compound	symmetry	functional	result
VO	P63/mmc, no. 194	HSE06 hybrid DFT	ω_max(Γ) in HSE06 without LO-TO splitting 537 cm^-1; HSE06 integrated intensity of the strongest infrared band 533 km/mol per formula unit; HSE06 total integrated infrared absorption intensity per unit volume 46.75 km/mol per Å³; HSE06-calculated ratio of the strongest infrared line's strength to the summed strength of all lines 58 %; frequency ω of the mode with the highest IR intensity at the HSE06 level 504 cm^-1
La4Tl8K4SeS11	Pm, no. 6	r²SCAN+rVV10	ΔE_f -1.41 eV atom⁻¹